Simulation summary

With BEEF-vdW, we obtain for ZnCuNiSc (F-43m) a density of states within about 0.2 eV of the Fermi level of 0.632 states/eV per atom and a mean Fermi velocity of 5.119 10⁵ m/s.

With DFT-r2SCAN, we obtain for AlRu7 (P-6m2) a density of states within about 0.2 eV of the Fermi level of 0.755 states/eV per atom.

Calculations on D022 TaPd3 (I4/mmm) (-1.5% biaxial strain in the (001) plane) with WC yield a density of states within about 0.2 eV of the Fermi level of 0.352 states/eV per atom, a mean Fermi velocity of 5.337 10⁵ m/s, an energy relative to the unstrained cell of 7.888 meV/atom and a mean in-plane stress, positive in tension of -5.672 GPa.

With r2SCAN+SOC, we obtain for Ta3ZrSi2 (Fmm2) a density of states within about 0.2 eV of the Fermi level of 0.555 states/eV per atom.

Calculations on CdI2-type TiTe2 (under uniaxial strain of +1.5% in the [1-100] direction, other dimensions fixed) with SCAN+rVV10 yield a density of states within about 0.2 eV of the Fermi level of 0.436 states/eV per atom, a mean Fermi velocity of 3.915 10⁵ m/s, an energy relative to the unstrained cell of 1.015 meV/atom and a uniaxial stress, positive in tension of 1.203 GPa.

With DFT-r2SCAN, we obtain for BaMg2AgSi (I4mm) a density of states within about 0.2 eV of the Fermi level of 0.414 states/eV per atom, a Drude plasma energy (mean over directions) of 3.900 eV, a Drude plasma energy (in the basal plane) of 3.693 eV, a Drude plasma energy (along c) of 4.283 eV, a resistivity times mean free path, ρλ (mean over directions) of 19.91 10⁻¹⁶ Ω m² and a resistivity times mean free path, ρλ (in the basal plane) of 20.21 10⁻¹⁶ Ω m².

Calculations on Ni2CuAl (I4/mmm) with DFT-PBEsol yield a density of states within about 0.2 eV of the Fermi level of 0.326 states/eV per atom, a mean Fermi velocity of 6.727 10⁵ m/s, a shear modulus (Hill average) of 80.24 GPa, a Young's modulus (Hill average) of 210.7 GPa, an elastic constant C11 of 275.4 GPa and an elastic constant C12 of 119.5 GPa.

With DFT-r2SCAN, we obtain for MoVW2 (Fm-3m) a density of states within about 0.2 eV of the Fermi level of 0.430 states/eV per atom and a mean Fermi velocity of 7.110 10⁵ m/s.

Calculations on IrAuIn2 (Fm-3m) with DFT-PBEsol yield a density of states within about 0.2 eV of the Fermi level of 0.427 states/eV per atom, a mean Fermi velocity of 8.212 10⁵ m/s, an elastic constant C11 of 141.6 GPa, an elastic constant C12 of 153.3 GPa, an elastic constant C44 of 41.89 GPa and a Drude plasma energy (mean over directions) of 6.747 eV.

With SCAN, we obtain for VTa2B2 (P4/mbm) (on the lattice of VMo2B2) a density of states within about 0.2 eV of the Fermi level of 0.288 states/eV per atom.

With DFT (LDA), we obtain for Ni5Mn (P-6m2) a density of states within about 0.2 eV of the Fermi level of 1.786 states/eV per atom, a spin polarisation near the Fermi level of -42.40 % and a largest spin moment on one atom of 0.578 μB.

Calculations on ordered Ba0.5Sr1.5Zn (P4mm) (uniaxial strain ε = +1% along [001]) with PBEsol+D3(BJ) yield a density of states within about 0.2 eV of the Fermi level of 0.789 states/eV per atom, an energy relative to the unstrained cell of 0.378 meV/atom and a uniaxial stress, positive in tension of 0.347 GPa.

With optB88-vdW, we obtain for ordered Sn0.25Ge0.75 (R3m) a density of states within about 0.2 eV of the Fermi level of 0.087 states/eV per atom.

Calculations on RuVHf4 (P4/mmm) with HSE12s (remark: not the ground state) yield a density of states within about 0.2 eV of the Fermi level of 0.617 states/eV per atom, a spin polarisation near the Fermi level of -13.10 % and a largest spin moment on one atom of 2.635 μB.

Calculations on Co8N (Fm-3m) (+4.5% shear strain between [001] and [110]) with DFT (LDA) yield a density of states within about 0.2 eV of the Fermi level of 1.219 states/eV per atom, a spin polarisation near the Fermi level of -52.12 %, a largest spin moment on one atom of 1.822 μB, an energy relative to the unstrained cell of 9.353 meV/atom and a shear stress of 6.719 GPa.

With HISS, we obtain for CrNb3C4 (Pm-3m) ((001) in-plane biaxial strain of +2%) a density of states within about 0.2 eV of the Fermi level of 0.226 states/eV per atom, a spin polarisation near the Fermi level of -22.24 %, a largest spin moment on one atom of 2.582 μB, an energy relative to the unstrained cell of 17.86 meV/atom and a mean in-plane stress, positive in tension of 13.23 GPa.

With SG4, we obtain for PtZnSi (F-43m) a density of states within about 0.2 eV of the Fermi level of 0.383 states/eV per atom, a mean Fermi velocity of 10.21 10⁵ m/s, a shear modulus (Hill average) of 12.33 GPa, a Young's modulus (Hill average) of 36.05 GPa, an elastic constant C11 of 168.9 GPa and an elastic constant C12 of 150.6 GPa.

Calculations on Al2ZrN2 (R-3m) (on the lattice of Sc2ZrN2) with DFT (LDA) yield a density of states within about 0.2 eV of the Fermi level of 0.217 states/eV per atom.

Calculations on MoTa5 (Cmmm) with HISS yield a density of states within about 0.2 eV of the Fermi level of 0.738 states/eV per atom.

With DFT-HSE06, we obtain for InAgZnCa (F-43m) a density of states within about 0.2 eV of the Fermi level of 0.252 states/eV per atom, a mean Fermi velocity of 10.75 10⁵ m/s, a shear modulus (Hill average) of 22.33 GPa, a Young's modulus (Hill average) of 58.59 GPa, an elastic constant C11 of 69.15 GPa and an elastic constant C12 of 43.31 GPa.

With WC, we obtain for Ga4CuAu (P4/mmm) a density of states within about 0.2 eV of the Fermi level of 0.298 states/eV per atom.

Calculations on PtTiS2Se2 (P-3m1) (pressurized to 6 GPa) with GFN1-xTB (tight binding) (remark: doubtful: it relaxed to a cell whose proportions differ from the given one's by over 8%) yield a density of states within about 0.2 eV of the Fermi level of 1.184 states/eV per atom.

With DFT (LDA), we obtain for GaTa2C MAX phase (uniaxial strain ε = -1.2% along [1-100]) a density of states within about 0.2 eV of the Fermi level of 0.384 states/eV per atom.

With WC+SOC, we obtain for LaYInGa (P4mm) a density of states within about 0.2 eV of the Fermi level of 0.635 states/eV per atom and a mean Fermi velocity of 3.652 10⁵ m/s.